Calculated properties

Crystal	Symmetry	Case	Theory	Density of states within about 0.4 eV of the Fermi energy [states/eV per atom]
orthorhombic Ta4VW	Pmmm, No. 47	2 + 2 superlattice	HSE06	0.961